- LaNi₄Pt (Cmmm, #65): r2SCAN magnetic moment 0.29 μB per atom
- CaCuF₄ (I4/mcm, #140): r²SCAN+U+rVV10 magnetic moment 0.00 μB per atom
- SrCa₇Ge₁₆O₄₀ (C2, #5): HSE06 magnetic moment 0.00 μB per atom
- LiTl₂NbS₄ (Fddd, #70): r²SCAN+rVV10 magnetic moment 0.00 μB per atom
- Sc3MnC3 (Cmcm): r2SCAN magnetic moment 0.00 μB per atom
- Zr₃MoN₆ (Cmc2₁, #36): r2SCAN magnetic moment 0.00 μB per atom
- rhombohedral Bi₂Se₃ (R-3m, #166): SCAN magnetic moment 0.00 μB per atom
- Bi3Te4 (R-3m): PBEsol magnetic moment 0.00 μB per atom
- NpTaO4 (P2/c): r2SCAN magnetic moment 0.00 μB per atom
- HoFe4Al8 (I4/mmm): r2SCAN (remark: 4f moments left out) magnetic moment 0.54 μB per atom
- Mg4Ag3Sn (R-3m): r2SCAN magnetic moment 0.00 μB per atom
- Fe₃InSn₂ (P6/mmm, #191): r2SCAN magnetic moment 0.00 μB per atom
- RbCuO (I4/mmm, #139): r2SCAN magnetic moment 0.00 μB per atom
- PrCrGe₃ (P6₃/mmc, #194): r2SCAN (remark: 4f moments left out) magnetic moment 0.00 μB per atom
- CaZrAu₂Ga₂ (P-6m2, #187): r2SCAN magnetic moment 0.00 μB per atom
- LaHg5 (P-62m): r2SCAN magnetic moment 0.00 μB per atom